Computed values

A neutral aluminum self-interstitial in wurtzite AlAs (36-atom cell, Al-rich) was studied in LDA (remark: doubtful: it includes the strain energy of another functional's geometry), where its formation energy equals 2.68 eV. A neutral Te vacancy (site 5 of 6) in a sheet of Bi3SbTe6 (20-atom cell) was studied in PBE0@PBE, where its calculated widest gap near the Fermi level equals 1.165 eV and its calculated gap between filled and empty levels equals 1.165 eV.